Calculated properties

Formula, Space group, System, Theory, Remark, Result
MoZnInF6, P312, "(11-20) surface plane, slab thickness = 5.5 Å", HSE06, -, specific surface energy 0.44 J m-2
In5NAs3Sb, Cm, -, MGGAC, -, density of states N(E) averaged over approximately E_F ± 0.4 eV 0.071 states/eV per atom
Sb6S2Te7, C2/m, "(110) surface plane, slab thickness = 8.2 Å", GAM, -, ionization potential 4.78 eV
MnNi2Al3, P4/mmm, "(110) surface, 5.9 Å film", HSE06, doubtful: it includes the strain energy of another functional's geometry, specific surface energy 1.57 J m-2